Task: estimate the r²SCAN result for the (100) surface of SrAgIn4 [Cmcm].
Answer: work function 3.8 eV

Task: estimate the r²SCAN result for the (11-20) surface of Hf5CuSb3 [P63/mcm].
Answer: work function 4.1 eV

Q: What does r²SCAN give for the (111) surface of A15 V3Pt [Pm-3n]?
A: The work function is 4.1 eV.

Q: What does r²SCAN give for the (10-17) surface of Ti4 V3 [#166]?
A: The work function is 4.2 eV.

Q: What does r²SCAN give for the (110) surface of Co1 Pd2 [#71]?
A: The work function is 4.8 eV.

Q: What does r²SCAN+rVV10 give for the (0001) surface of Bi3 S1 Se2 [#164]?
A: The work function is 5.1 eV.

Q: What does r²SCAN give for the (001) surface of Ni2B [Pnma] (no spin)?
A: The work function is 4.9 eV.

Task: estimate the r²SCAN result for the (311) surface of Cu2 Ga1 Hf1 [#225].
Answer: work function 4.2 eV

Task: estimate the r²SCAN result for the (210) surface of Rh2 Ta1 [#62].
Answer: work function 4.8 eV

Q: What does r²SCAN give for the (10-10) surface of NiAs-type IrSn?
A: The work function is 4.5 eV.

Task: estimate the r²SCAN result for the (310) surface of ScNi8P2 [C2/m] (no spin).
Answer: work function 4.8 eV

Task: estimate the r²SCAN result for the (20-1) surface of Li2Ta3N5 [C2/m].
Answer: work function 3.2 eV

Q: What does r²SCAN give for the (11-20) surface of Ba1 S3 Ta1 [#194]?
A: The work function is 3.8 eV.

Task: estimate the r²SCAN result for the (010) surface of Cd6 Mg5 [#65].
Answer: work function 3.9 eV

Task: estimate the r²SCAN result for the (121) surface of Ir1 Zr4 [#87].
Answer: work function 4.0 eV

Task: estimate the r²SCAN+rVV10 result for the (010) surface of Ca2 Ir1 La1 [#62].
Answer: work function 2.7 eV

Task: estimate the r²SCAN result for the (331) surface of Hf1 Ir2 Zn1 [#225].
Answer: work function 4.5 eV

Q: What does r²SCAN give for the (061) surface of Au2 Bi2 Ca3 [#65]?
A: The work function is 3.5 eV.

Q: What does r²SCAN give for the (110) surface of Mg1 P1 Rh2 [#62]?
A: The work function is 4.4 eV.

Task: estimate the r²SCAN result for the (111) surface of B2 cobalt monoaluminide.
Answer: work function 4.4 eV

Q: What does r²SCAN+rVV10 give for the (102) surface of BaLaO [P4/nmm]?
A: The work function is 2.7 eV.

Q: What does r²SCAN give for the (201) surface of Ni4 P2 Zr1 [#136] (spin-paired calculation)?
A: The work function is 4.5 eV.

Task: estimate the r²SCAN result for the (101) surface of Ag4 S1 Se5 [#59].
Answer: work function 5.5 eV

Q: What does r²SCAN give for the (0001) surface of Mn1 Os3 [#194]?
A: The work function is 5.0 eV.

Q: What does r²SCAN give for the (001) surface of Ga1 Li1 Zn3 [#63]?
A: The work function is 3.6 eV.

Task: estimate the r²SCAN result for the (001) surface of Ca1 Pr1 Si3 [#11].
Answer: work function 2.5 eV

Task: estimate the r²SCAN result for the (10-17) surface of Ni6 Ti7 [#166].
Answer: work function 3.9 eV

Task: estimate the r²SCAN result for the (24-1) surface of C1 O1 Zr2 [#15].
Answer: work function 2.3 eV

Task: estimate the r²SCAN result for the (103) surface of Fe3Ni2 [I4/mmm].
Answer: work function 4.5 eV

Task: estimate the r²SCAN result for the (20-3) surface of N4 Ti2 Y3 [#12].
Answer: work function 4.2 eV

Task: estimate the r²SCAN result for the (21-31) surface of Chevrel-phase Mo3S4.
Answer: work function 5.3 eV

Task: estimate the r²SCAN+rVV10 result for the (10-14) surface of Au2 Pt1 Sn4 [#166].
Answer: work function 4.5 eV